gaseous LaCl3(PH3)⁻, doublet, anion of: trichloro(phosphine)lanthanum by ωB97X-D3(BJ) -> La-Cl distance (center to ligand) 2.698 Å, La-P distance 3.046 Å, smallest Cl-La-Cl angle 113 degrees, largest Cl-La-Cl angle 118 degrees, smallest Cl-La-P angle 74 degrees, largest Cl-La-P angle 164 degrees
gaseous LaCl2I, name: dichloroiodolanthanum by ωB97X-D3(BJ) -> La-Cl distance (center to ligand) 2.590 Å, La-I distance 2.918 Å, Cl-La-Cl angle 119 degrees, smallest Cl-La-I angle 119 degrees, largest Cl-La-I angle 120 degrees
gaseous LaCl2(NHtBu) by PBE0-D3(BJ) -> La-Cl distance (centre to ligand) 2.612 Å, La-N distance (centre to ligand) 2.206 Å, intrinsic atomic orbital charge on the central La 1.17 e, Bader charge on the central La 2.07 e